Computed values

Ca- and Mo-codoped o-HfO₂ (Pca2₁), Ca at 6.25% and Mo at 6.25% of the cation sublattice (cell and ions relaxed to zero stress, single Hf₂₈Ca₂Mo₂O₆₄ SQS cell) was studied in r2SCAN+rVV10, where its ε_r^S (static, mean) equals 23.4, its ε_11^S (static, a = long axis) equals 20.4, its static dielectric constant along b at fixed strain equals 25.3 and its static dielectric constant parallel to the polarization axis c at constant strain equals 24.5.
aluminum-doped Hf₀.₅Zr₀.₅O₂, monoclinic P21/c polymorph, 6.25% cation-site substitution, 1.56% of O sites vacant as compensation (cell and ions relaxed to zero stress, single Hf₁₅Zr₁₅Al₂O₆₃ SQS cell) was studied in GGA-PBEsol, where its ε_r^S (static, mean) equals 18.9, its smallest principal value of ε_r^S (static) equals 15.9, its intermediate principal static dielectric constant (strain-clamped) equals 19.4 and its largest eigenvalue of the static dielectric tensor at fixed strain equals 21.3.
Within LDA, Pca2₁ HfO₂ with 6.25% Ti on the cation sites ((001)-oriented film at 0% biaxial strain, single Hf₃₀Ti₂O₆₄ special quasirandom structure) (remark: not checked against measurements) is found to have an ε_r^S (static, mean) of 22.8, an out-of-plane static relative permittivity of the film, strain-clamped of 22.4, a ⟨ε_∞⟩ of 5.32, an ε_11^S (static, a = long axis) of 20.5, a static dielectric constant along b at fixed strain of 25.6 and a static dielectric constant parallel to the polarization axis c at constant strain of 22.4.
germanium-doped Hf₀.₅Zr₀.₅O₂, monoclinic P21/c polymorph, 6.25% cation-site doping (on a (001) polar-phase template at 0% epitaxial strain, in its own energetically favored orientation, one Hf₁₅Zr₁₅Ge₂O₆₄ quasirandom configuration) was studied in r2SCAN+rVV10 (remark: not checked against measurements), where its ε_r^S (static, mean) equals 19.1, its static κ normal to the film at fixed strain, long axis out-of-plane, 2-fold axis in-plane equals 16.0, its ⟨ε_∞⟩ equals 4.75, its smallest principal value of ε_r^S (static) equals 15.9, its intermediate principal static dielectric constant (strain-clamped) equals 20.5 and its largest eigenvalue of the static dielectric tensor at fixed strain equals 20.9.
Within r2SCAN+rVV10, magnesium-doped tetragonal Hf₀.₅Zr₀.₅O₂ (space group P42/nmc) with Mg on 6.25% of its cation sites and compensating vacancies on 3.12% of its O sites (on a (001) polar-phase template at 0% epitaxial strain, in its own energetically favored orientation, one Hf₁₅Zr₁₅Mg₂O₆₂ quasirandom configuration) (remark: this method missed its lab check; the tetragonal cell is distorted, and is tetragonal only on average) is found to have an ε_r^S (static, mean) of 33.5, a static permittivity normal to the film at fixed strain, with its fourfold axis in the film's plane of 40.3, a smallest principal value of ε_r^S (static) of 20.0, an intermediate principal static dielectric constant (strain-clamped) of 38.7 and a largest eigenvalue of the static dielectric tensor at fixed strain of 41.8.
Within GGA-PBEsol, Si-alloyed SrTiO₃ perovskite with 1 Si on the Ti sublattice per 4 formula units (T = 0 K, single domain, constant-strain conditions, stress-free P4/m geometry, pseudo-cubic c ≥ b ≥ a) (remark: the same calculation in r2SCAN+rVV10 missed its lab check; omits the quantum motion that keeps real SrTiO3 non-polar) is found to have a mean static dielectric constant ε_0 of 125, a zero-frequency relative permittivity along a of 140, an ε_b(0) of 140 and a zero-frequency relative permittivity for E ∥ c of 94.7.
tetragonal ZrO₂:In,Ta (P42/nmc, 12.5% In and 12.5% Ta relative to all cations) (cell and ions relaxed to zero stress, single Zr₂₄In₄Ta₄O₆₄ SQS cell) was studied in r2SCAN+rVV10 (remark: this method missed its lab check), where its ε_r^S (static, mean) equals 55.8, its smallest principal value of ε_r^S (static) equals 18.9, its intermediate principal static dielectric constant (strain-clamped) equals 63.5 and its largest eigenvalue of the static dielectric tensor at fixed strain equals 84.9.
tetragonal (P42/nmc) HfO2 with Ce on 6.25% of the cation sites (stress-free, one quasi-random Hf30Ce2O64 cell) was studied in HSE (remark: the same calculation in r2SCAN+rVV10 missed its lab check; functionals disagree widely), where its ε_r^S (static, mean) equals 79.0, its smallest principal value of ε_r^S (static) equals 18.5, its intermediate principal static dielectric constant (strain-clamped) equals 106.7 and its largest eigenvalue of the static dielectric tensor at fixed strain equals 111.6.